First-principles data

We ran DFT (r2SCAN) on Ca2ScIr4Ge3 (P-4m2, tetragonal) and found that its field gradient Vzz (Ca) is 0.79 ×10²¹ V/m², its field gradient's asymmetry (Ca) is 0.19, its quadrupole coupling size (Ca) is 0.775 MHz, its highest NQR line (Ca) is 0.165 MHz, its field gradient Vzz (Sc) is 1.01 ×10²¹ V/m² and its field gradient's asymmetry (Sc) is 0.00.
We ran DFT (r2SCAN) on CrMnPd4Ga2 (P4/mmm) and found that its field gradient Vzz (Cr) is -2.39 ×10²¹ V/m², its field gradient's asymmetry (Cr) is 0.00, its quadrupole coupling size (Cr) is 8.66 MHz, its highest NQR line (Cr) is 4.33 MHz, its field gradient Vzz (Mn) is -1.00 ×10²¹ V/m² and its field gradient's asymmetry (Mn) is 0.00.